DFT results

Hf2ZrN2 in R-3m / r2SCAN meta-GGA / density: 11.24 g/cc / energy above the lowest-energy combination of other phases: -3 meV atom⁻¹ / cohesive energy per atom: 7.21 eV/atom / electronic DOS g(E<sub>F</sub>): 0.27 per eV per atom
KPb<sub>3</sub>Te<sub>4</sub> in Cmmm, (221) facet / r2SCAN+rVV10 / ionization potential (IP): 4.19 eV
Sn<sub>5</sub>Te<sub>7</sub> in C2/m / DFT (PBEsol) / V/N: 31.3 Å3/atom
MgCd2S3 in Cmc21 / HSE06 hybrid DFT / hole Fermi surface complexity factor (HSE06): 1.3 / smallest eigenvalue of the HSE06 hole effective mass tensor: 1.46 mₑ / HSE06 hole effective mass along the heaviest direction: 1.59 mₑ / smallest HSE06 direct gap between the top two valence bands near the band edge: 0.01 eV / assured HSE06 complexity factor for holes: 1.3 / assured hole density-of-states effective mass (HSE06): 1.80 mₑ
Zn<sub>16</sub>Si<sub>16</sub>Sb<sub>31</sub>N in C2, (10-1) facet / r2SCAN meta-GGA / γ<sub>surf</sub>: 0.66 J/m^2
Bi<sub>4</sub>GeTe<sub>7</sub> in P-3m1, (10-11) facet / r2SCAN+D4 / γ<sub>surf</sub>: 0.44 J/m^2
CrSeCl in Pmmn / r2SCAN+rVV10 / incompressibility: 36 GPa
Ag3CuTa8F48 in P-1 / r2SCAN+D4 (remark: the magnetic order is undecided) / net spin moment: 0.07 Bohr magnetons per atom
yttrium(II) oxide in Fm-3m / r2SCAN meta-GGA / net spin moment: 0.00 Bohr magnetons per atom
CsLaP<sub>2</sub>S<sub>6</sub> in P2<sub>1</sub>/c / r2SCAN meta-GGA / net spin moment: 0.00 Bohr magnetons per atom
CeHf<sub>7</sub>O<sub>16</sub> in P-1 / derived from HSE06, and from the study of self-trapping (r2SCAN, with the carrier's self-interaction removed), with any spin-orbit correction / calculated band gap (including any spin-orbit correction) minus the self-trapped electron level depth: 2.43 eV
potassium metaplumbate in Cmc2<sub>1</sub>, (100) facet, on: cation / r2SCAN meta-GGA (remark: with the H2O split) / E<sub>ads</sub>(H<sub>2</sub>O) on a metal or metalloid ion: -1.06 eV / ΔΔE_ads(H<sub>2</sub>O − NH<sub>3</sub>) at a metal/metalloid ion site: -0.42 eV
PdAuO<sub>2</sub> in C2/m / r2SCAN meta-GGA / ΔE<sub>f</sub>: -0.34 eV/atom
SrRh<sub>2</sub>P<sub>2</sub> in I4/mmm / r2SCAN meta-GGA / density: 6.40 g/cc / energy above the lowest-energy combination of other phases: 50 meV atom⁻¹ / cohesive energy per atom: 4.94 eV/atom / electronic DOS g(E<sub>F</sub>): 0.56 per eV per atom
MoAl4 in Cm, (021) surface / r2SCAN meta-GGA / γ<sub>surf</sub>: 1.54 J/m^2
palladium thiophosphate in P-3m1, (0001) facet / r2SCAN+rVV10 / γ<sub>surf</sub>: 0.20 J/m^2